Simulation summary

Crystal & Space group & Case & Theory & Mean C 1s BE (with core hole) [eV] & Span of 1s XPS binding energies over all carbon sites [eV] \\
\hline
Ti3NbC2 & R-3m, no. 166 & element: C & r²SCAN, with a core hole & 282.03 & 0.25 \\